Q: What does r²SCAN give for Ag2BGaSe4 (space group #82) (anion: Se)?
A: The energy change on hydrolysis to give H2Se is -1.32 eV per H₂O.